Simulation summary

At the RPBE//r2SCAN+rVV10 level, the etch step (*Ge)SiH2(OH) + HCl(g) → *GeH + SiH2Cl(OH)(g) (HCl breaking the last Si-Ge back bond) on Ge(111) with a single hydrogen atom chemisorbed on each first-layer germanium atom (supercell cross-section 1.25 nm²) (remark: not checked against measurements) shows an initial-state adsorption energy E_ad (negative for binding) of -0.03 eV, an E_rxn (non-interacting products minus non-interacting reactants) of -0.84 eV, a reaction energy from separated reactants to adsorbed products of -0.68 eV and an E_des of the gaseous product of -0.15 eV.
At the HSE06-D3(BJ)//r2SCAN+rVV10 with a ωB97M-V cluster correction level, the reaction In-O-H* + SiCl4 → In-O-SiCl3* + HCl (next cycle's ligand exchange; following O-H* + InMe3 → O-InMe2* + CH4 and then O-InMe2* + H2O → O-InMe(OH)* + CH4 and then O-InMe(OH)* + H2O → O-In(OH)2* + CH4; the grafted In is bonded to one O and one OH of the surface) on α-cristobalite SiO2(101) with 4.9 single silanols per nm² (1.63 nm² cell) (remark: not checked against measurements; the starting surface has a lower form) shows a reactant E_ad (negative for exothermic adsorption) of -0.56 eV.
According to r2SCAN+rVV10, the reaction SiH3(g) + H* → SiH4(g) (abstraction by a radical) at a surface Si atom that is rebonded to a step on hydrogen-passivated silicon (001) 2×1 surface having SB steps with rebonded edge atoms (periodic surface cell, 4.73 nm²) (remark: not checked against measurements; the surface has already gained unpaired spins) has a pre-reaction adsorption energy, negative when bound of -0.66 eV.
At the RPBE//r2SCAN+rVV10 level, the reaction Ta-N-H* + Ti(NMe2)4 → Ta-N-Ti(NMe2)3* + HNMe2 (next cycle's ligand exchange; following N-H* + TaCl5 → N-TaCl4* + HCl and then N-TaCl4* + NH3 → N-TaCl3(NH2)* + HCl and then N-TaCl3(NH2)* + NH3 → N-TaCl2(NH2)2* + HCl and then N-TaCl2(NH2)2* + NH3 → N-TaCl(NH2)3* + HCl and then N-TaCl(NH2)3* + NH3 → N-Ta(NH2)4* + HCl; the grafted Ta is bonded to one NH of the surface) on β-Si3N4(0001) with respective NH2 and NH surface densities of 6.0 and 6.0 nm⁻² (slab area 1.50 nm² per cell) (remark: not checked against measurements) shows a reactant E_ad (negative for exothermic adsorption) of 0.54 eV and a ΔE_rxn (separated reactants → separated products, best site found) of 0.30 eV.